First-principles data

1. RuAl (Pm-3m), substitutional-interstitial Cu-O pair (Cu on the Ru site), CsCl prototype, 108-site supercell, pair distance 3.72 Å, 1 common host neighbour, O coordinated by 2 Al and 4 Ru: r²SCAN shortest O-Al distance 1.81 Å
2. O at the Σ3 (112)[1-10] symmetric tilt grain boundary in fcc Al, interstitial, 1.28 solute atoms per nm²: r²SCAN shortest O-Al distance 1.85 Å, expansion normal to the boundary, relative to the clean one 0.00 Å